Simulation summary

* clean Nb(110) surface after uptake of 3.3 S atoms/nm², lateral cell area of 0.92 nm²: r2SCAN+rVV10 (remark: from a provisional projection) mean S-Nb ICOHP for added sulfur bonded to 4 Nb -2.75 eV, average covalent bond order ICOBI between S and Nb for newly added S bonded to 4 Nb 0.47